Cs2KZrOF5 (I4mm, No. 107) by SevenNet-l3i5 (machine-learned potential) (remark: without LO-TO splitting) → highest zone-center phonon 763 cm⁻¹
As2Se3 (C2/m, No. 12), ε = -1.5% along [010], all other strain components zero by r²SCAN+D3(BJ) → mean distance to the nearest neighbour 2.478 Å, shortest distance from As to its first shell of neighbours 2.419 Å, longest distance from As to its first shell of neighbours 2.840 Å